First-principles data

- hafnon (HfSiO<sub>4</sub>), nearest-neighbor F<sub>O</sub>–V<sub>O</sub> pair, charge -2, spin 1/2, about Cs symmetry, nucleus: F with 2 Hf at 2.06 to 2.23 Å, part of the defect, 4.36 Å from the atom with the most spin: HSE (remark: in a test radical the isotropic part was over 25% off the all-electron value) smallest-magnitude principal value of the ¹⁹F hyperfine tensor -28.2 MHz, principal value of A(¹⁹F) with the second-largest magnitude -32.7 MHz, largest-magnitude principal value of the ¹⁹F hyperfine tensor -40.2 MHz, core spin-polarization component of the ¹⁹F isotropic HFCC 1.05 MHz